First-principles data

* Cu2SbTe (P-6m2): r2SCAN meta-GGA zz component of the Cu electric-field-gradient tensor in its principal axis system -1.05 ×10²¹ V/m², η of the EFG at Cu 0.00, magnitude of the Cu quadrupole coupling constant 5.59 MHz, position of the highest-frequency peak in the copper NQR spectrum 2.80 MHz, zz component of the Sb electric-field-gradient tensor in its principal axis system 5.92 ×10²¹ V/m², η of the EFG at Sb 0.00
* Ca3ScHf2As6 (C2/m): r2SCAN meta-GGA zz component of the Sc electric-field-gradient tensor in its principal axis system -0.62 ×10²¹ V/m², η of the EFG at Sc 0.00, magnitude of the Sc quadrupole coupling constant 3.27 MHz, position of the highest-frequency peak in the scandium NQR spectrum 0.701 MHz, zz component of the Hf electric-field-gradient tensor in its principal axis system -3.20 ×10²¹ V/m², η of the EFG at Hf 0.01